Computed values

At the RPBE//rev-vdW-DF2 level, the reaction Ti(N(CH3)2)3Cp(g) + 15/4 [AlH(CH3)2]2(g) → TiAl(s) + 13/2 Al(CH3)3(g) + 3 HCN(g) + 7/2 CH4(g) (remark: this method missed its lab check, putting depositions too far uphill) shows an electronic reaction energy of 2.14 eV, a reaction free energy with each gas at 1 bar (200 °C) of -4.84 eV, a reaction free energy with each gas at 1 bar (300 °C) of -6.22 eV and a reaction free energy with each gas at 1 bar (400 °C) of -7.59 eV.
According to r2SCAN+rVV10//rev-vdW-DF2, CoSi2(s) growth from the gas-phase reactants Co(CO)4 + 2 SiHCl3 + 2 H2 with 4 CO and 6 HCl as gaseous by-products (remark: this method missed its lab check, putting depositions too far uphill) has an electronic reaction energy of 5.90 eV, a reaction free energy with each gas at 1 bar (200 °C) of 2.52 eV, a reaction free energy with each gas at 1 bar (300 °C) of 1.86 eV and a reaction free energy with each gas at 1 bar (400 °C) of 1.20 eV.
According to optB88-vdW//rev-vdW-DF2, the reaction 2 TaCl5(g) + 6 [Al(CH3)2Cl]2(g) → Ta2Al(s) + 11 Al(CH3)Cl2(g) + 13 CH3(g) (remark: this method missed its lab check, putting depositions too far uphill) has an electronic reaction energy of 28.52 eV, a reaction free energy with each gas at 1 bar (200 °C) of 15.09 eV, a reaction free energy with each gas at 1 bar (300 °C) of 12.63 eV and a reaction free energy with each gas at 1 bar (400 °C) of 10.20 eV.
At the rev-vdW-DF2 level, the reaction 2 RuCl4(g) + 7/2 Si2H6(g) → Ru2Si3(s) + 4 SiCl2(g) + 21/2 H2(g) (remark: this method missed its lab check, putting depositions too far uphill) shows an electronic reaction energy of -8.62 eV, a reaction free energy with each gas at 1 bar (200 °C) of -13.94 eV, a reaction free energy with each gas at 1 bar (300 °C) of -14.93 eV and a reaction free energy with each gas at 1 bar (400 °C) of -15.93 eV.
At the rev-vdW-DF2 level, the reaction 17/4 TaSi2(s) + Ta(N(CH3)2)5(g) → 5/4 Si3N4(s) + 19/4 SiC(s) + 21/4 TaC(s) + 15 H2(g) (remark: this method missed its lab check, putting depositions too far uphill) shows an electronic reaction energy of -8.62 eV, a reaction free energy with each gas at 1 bar (200 °C) of -19.12 eV, a reaction free energy with each gas at 1 bar (300 °C) of -20.62 eV and a reaction free energy with each gas at 1 bar (400 °C) of -22.16 eV.
According to rev-vdW-DF2, the reaction Ir(C2H4)2Cp(g) + 5/2 HCHO(g) → Ir(s) + 9/2 C2H4(g) + 5/2 CO(g) (remark: this method missed its lab check, putting depositions too far uphill) has an electronic reaction energy of 0.84 eV, a reaction free energy with each gas at 1 bar (200 °C) of -2.04 eV, a reaction free energy with each gas at 1 bar (300 °C) of -2.60 eV and a reaction free energy with each gas at 1 bar (400 °C) of -3.15 eV.
At the rev-vdW-DF2 level, the reaction WCl6(g) + 5/2 Si2H6(g) → WSi2(s) + 3 SiCl2(g) + 15/2 H2(g) (remark: this method missed its lab check, putting depositions too far uphill) shows an electronic reaction energy of -0.95 eV, a reaction free energy with each gas at 1 bar (200 °C) of -5.45 eV, a reaction free energy with each gas at 1 bar (300 °C) of -6.30 eV and a reaction free energy with each gas at 1 bar (400 °C) of -7.14 eV.
At the r2SCAN+rVV10//rev-vdW-DF2 level, the reaction 2 Ni(CH2CHCH2)Cp(g) + 1/2 Si2Cl6(g) + 11/10 H2(g) → Ni2Si(s) + 16/5 CpH(g) + 3 HCl(g) (remark: this method missed its lab check, putting depositions too far uphill) shows an electronic reaction energy of 0.50 eV, a reaction free energy with each gas at 1 bar (200 °C) of -1.41 eV, a reaction free energy with each gas at 1 bar (300 °C) of -1.78 eV and a reaction free energy with each gas at 1 bar (400 °C) of -2.14 eV.
At the r2SCAN+rVV10//rev-vdW-DF2 level, the reaction Ru(CH3)Cp(CO)2(g) + 14 O3(g) → Ru(s) + 8 CO2(g) + 4 H2(g) + 14 O2(g) (remark: this method missed its lab check, putting depositions too far uphill) shows an electronic reaction energy of -53.25 eV, a reaction free energy with each gas at 1 bar (200 °C) of -60.58 eV, a reaction free energy with each gas at 1 bar (300 °C) of -62.02 eV and a reaction free energy with each gas at 1 bar (400 °C) of -63.44 eV.
According to optB88-vdW//rev-vdW-DF2, the reaction Rh(C2H4)2Cp(g) + 49/2 H2O2(g) → Rh(s) + 9 CO2(g) + 31 H2O(g) (remark: this method missed its lab check, putting depositions too far uphill) has an electronic reaction energy of -76.70 eV, a reaction free energy with each gas at 1 bar (200 °C) of -86.40 eV, a reaction free energy with each gas at 1 bar (300 °C) of -88.33 eV and a reaction free energy with each gas at 1 bar (400 °C) of -90.20 eV.
According to r2SCAN+rVV10//rev-vdW-DF2, the reaction Ni(CH2CHCH2)2(g) + SiH3CH3(g) → NiSi(s) + 7/2 C2H2(g) + 9/2 H2(g) (remark: this method missed its lab check, putting depositions too far uphill) has an electronic reaction energy of 7.71 eV, a reaction free energy with each gas at 1 bar (200 °C) of 3.05 eV, a reaction free energy with each gas at 1 bar (300 °C) of 2.26 eV and a reaction free energy with each gas at 1 bar (400 °C) of 1.46 eV.
At the r2SCAN+rVV10//rev-vdW-DF2 level, the reaction 2 MoOF4(g) + 3/2 SiH4(g) → Mo(s) + MoO2F2(g) + 3/2 SiF4(g) + 3 H2(g) (remark: this method missed its lab check, putting depositions too far uphill) shows an electronic reaction energy of -6.04 eV, a reaction free energy with each gas at 1 bar (200 °C) of -7.08 eV, a reaction free energy with each gas at 1 bar (300 °C) of -7.27 eV and a reaction free energy with each gas at 1 bar (400 °C) of -7.48 eV.
At the RPBE//rev-vdW-DF2 level, the reaction Ni(iPr-dad)2(g) + Al(CH3)3(g) → NiAl(s) + 5 CH3CCH(g) + 4 HCN(g) + 17/2 H2(g) (iPr-dad: 1,4-diisopropyl-1,4-diazabutadiene) (remark: this method missed its lab check, putting depositions too far uphill) shows an electronic reaction energy of 14.76 eV, a reaction free energy with each gas at 1 bar (200 °C) of 1.47 eV, a reaction free energy with each gas at 1 bar (300 °C) of -0.81 eV and a reaction free energy with each gas at 1 bar (400 °C) of -3.09 eV.
According to rev-vdW-DF2, the reaction 1/2 [NiCl2]2(g) + 5/2 SiH3N(CH3)2(g) → NiSi2(s) + 1/2 SiCl4(g) + 5/2 HN(CH3)2(g) + 5/2 H2(g) (remark: this method missed its lab check, putting depositions too far uphill) has an electronic reaction energy of -3.23 eV, a reaction free energy with each gas at 1 bar (200 °C) of -4.20 eV, a reaction free energy with each gas at 1 bar (300 °C) of -4.41 eV and a reaction free energy with each gas at 1 bar (400 °C) of -4.63 eV.
At the RPBE//rev-vdW-DF2 level, the reaction 7 NiSi2(s) + Ni(CO)4(g) → 8 NiSi(s) + 2 SiO2(s) + 4 SiC(s) (remark: this method missed its lab check, putting depositions too far uphill) shows an electronic reaction energy of -11.51 eV, a reaction free energy with each gas at 1 bar (200 °C) of -9.56 eV, a reaction free energy with each gas at 1 bar (300 °C) of -9.16 eV and a reaction free energy with each gas at 1 bar (400 °C) of -8.76 eV.
At the RPBE//rev-vdW-DF2 level, the reaction Mo(N(CH3)2)4(g) + 2/3 Si3H8(g) → MoSi2(s) + 4 HN(CH3)2(g) + 2/3 H2(g) (remark: this method missed its lab check, putting depositions too far uphill) shows an electronic reaction energy of -3.70 eV, a reaction free energy with each gas at 1 bar (200 °C) of -5.23 eV, a reaction free energy with each gas at 1 bar (300 °C) of -5.60 eV and a reaction free energy with each gas at 1 bar (400 °C) of -5.97 eV.